Simulation summary

Within r²SCAN+rVV10, PbTi2O6 (space group Pbcn) is found to have a bulk modulus of 191 GPa.
LiTe<sub>2</sub>Tm (10-13) (space group P-3m1) was studied in r²SCAN+rVV10, where its surface energy equals 0.53 J/m².
Al<sub>2</sub>Fe<sub>3</sub>Ge (11-20) (space group P6<sub>3</sub>/mmc) was studied in r2SCAN, where its surface energy equals 1.72 J/m².
Within r2SCAN, the point defect H<sub>i</sub> in GeNiSb (space group Pbca) is found to have a binding energy of one added H atom of -0.60 eV, a volume that one added H atom takes up of 3.5 Å³ and a change of the cell's net moment with one H atom added of 0.00 μB.
Mg8Al (space group C2/m) was studied in r²SCAN+rVV10, where its volume equals 21.6 Å³ per atom.
Within r2SCAN, C<sub>8</sub>FeN<sub>32</sub>Si<sub>15</sub> (space group P1) is found to have a volume of 13.1 Å³ per atom.
Ba<sub>3</sub>(PO<sub>4</sub>)<sub>2</sub> (tribasic barium phosphate) (space group R-3m) (non-spin-polarized) was studied in r2SCAN, where its calculated least direct gap equals 5.97 eV.
Within HSE06, GeAsSe (space group P2221) is found to have a calculated least direct gap of 2.24 eV.
beta-trisilicon tetranitride (non-spin-polarized) was studied in r2SCAN, where its density equals 3.20 g/cm³ and its cohesive energy equals 6.02 eV/atom. When Si3N4 (α, P31c) is measured, the cohesive energy is 5.9124 eV per atom. When Si3N4 (β, P63/m) is measured, the density is 3.1 g/cm³ (ceramic, hot-pressed).
Co<sub>4</sub>Ir<sub>3</sub> (space group Immm) was studied in r²SCAN, for its lowest face, where its surface energy equals 2.09 J/m² and its work function equals 5.14 eV.
Within r²SCAN+rVV10, RbGaSe2 (space group C2/c) is found to have a volume of 30.9 Å³ per atom.
Within r²SCAN, against HSE06's band edges, interstitial Ta in In3AlO6 (space group R-3) is found to have a defect's deepest level, from the nearer band edge of 0.97 eV.